DFT results

## Ir(111)-(2×2)-O (0.25 ML O in fcc hollows) with 11.8 F per nm² adsorbed, reaction 1/2 F2(g) → F(surface), surface area of 1.02 nm² per cell
rev-vdW-DF2//r2SCAN+rVV10 results
remark: r2SCAN+rVV10 missed its lab check; a rebuilt layer, which a real surface needn't reach; r2SCAN+rVV10's magnetism here may be an artefact
average reaction energy from zero to this coverage: -2.13 eV
mean energy change of the reaction on going from 7.9 nm⁻² to this coverage: -1.91 eV